Q: What does LDA give for Sb in a dilute Ag–Sb alloy at 110 °C?
A: The relaxation volume per solute atom is 7.70 Å³, the hopping attempt frequency is 2.33 THz, the overall activation energy for diffusion of solute atoms is 1.59 eV and the log₁₀ D_solute (cm²/s) is -22.96.

Task: estimate the GGA-PBEsol result for Pb in Ag at 295 °C and −0.3 GPa (remark: positive pressure is hydrostatic tension).
Answer: relaxation volume per solute atom 8.71 Å³ and hopping attempt frequency 1.63 THz

Q: What does GGA-PBEsol give for Cd in Cu at 385 °C and −1.5 GPa (remark: positive pressure is hydrostatic tension)?
A: The relaxation volume per solute atom is 7.89 Å³ and the hopping attempt frequency is 3.28 THz.

Q: What does LDA give for Cd in a dilute Ag–Cd alloy at 400 °C?
A: The relaxation volume per solute atom is 2.52 Å³, the hopping attempt frequency is 1.91 THz, the overall activation energy for diffusion of solute atoms is 1.91 eV and the log₁₀ D_solute (cm²/s) is -16.12.